We ran DFT-HSE06 on monoclinic InGa5AlSb7 (space group Cm) (far pair) and found that its shortest In···In pair distance d_min is 7.546 Å.